bare β-Ga2O3(010), ordered monolayer of the carboxylic acid C11H5F17O2 (R-COOH → RCOO* + H*, R = 1H,1H,2H,2H-perfluorodecyl, H* on a surface anion), 1.46 molecules per nm², 1 per cell by rev-vdW-DF2 (remark: not checked against measurements; the uncoated surface has a lower, rebuilt form) → reaction energy per molecule (from the uncoated surface and the gas, negative if favourable) -3.78 eV, reaction energy per area (from the uncoated surface and the gas, negative if favourable) -5.5 eV/nm²
clean Pt(111) single-crystal surface, ordered monolayer of the phosphonic acid C6H7O3P (R-PO(OH)2 → RPO3H* + ½ H2, R = phenyl), molecules packed at 5 per nm², 2 to a cell by r2SCAN+rVV10 on rev-vdW-DF2 geometries (remark: not checked against measurements; includes a rearrangement of the surface) → reaction energy per molecule (from the uncoated surface and the gas, negative if favourable) -1.45 eV
clean Co(0001) single-crystal surface, ordered monolayer of the carboxylic acid C8H8O2 (R-COOH → RCOO* + ½ H2, R = benzyl), molecules packed at 3.17 per nm², 1 to a cell by rev-vdW-DF2 (remark: not checked against measurements) → reaction energy per molecule (from the uncoated surface and the gas, negative if favourable) -1.44 eV, reaction energy per area (from the uncoated surface and the gas, negative if favourable) -4.6 eV/nm², work function of the uncoated surface 5.23 eV
(-111) face of bare monoclinic ZrO₂, ordered monolayer of the phosphonic acid C11H26NO3P (R-PO(OH)2 → RPO3H* + H*, R = 11-aminoundecyl, H* on a surface anion), molecules packed at 2.25 per nm², 1 to a cell by rev-vdW-DF2 (remark: not checked against measurements; protons moved, so the layer isn't quite the equation's product) → reaction energy per molecule (from the uncoated surface and the gas, negative if favourable) -4.17 eV, reaction energy per area (from the uncoated surface and the gas, negative if favourable) -9.4 eV/nm²